First-principles data

amorphous InGaZnO4 of low density (5.53 g/cm³), O atom (neighbours Ga at 1.85 Å (which has 4 O), Ga at 1.87 Å (4 O), Zn at 1.96 Å (4 O)), defect-free, quenched sample 4; DFT-r2SCAN (remark: not checked against measurements; a learned potential made the glass); O 1s XPS binding energy shift (initial-state approximation) referenced to the mean of all O sites in the defect-free film 0.46 eV